When a vacant N site in c-boron nitride (charge 0, spin 1/2, about D2d symmetry, nucleus: B with 4 N at 1.56 Å, 2.48 Å from the atom with the most spin, mean of 4 alike) is calculated with PBEsol on HSE06 geometries, the ¹¹B isotropic HFCC is 7.02 MHz, the axial part b of the boron-11 hyperfine tensor (where A∥ = a + 2b) is 0.82 MHz, the ¹¹B quadrupolar coupling constant C_Q is 0.01 MHz and the spin density integrated over the atom's Voronoi cell is 0.007 electrons.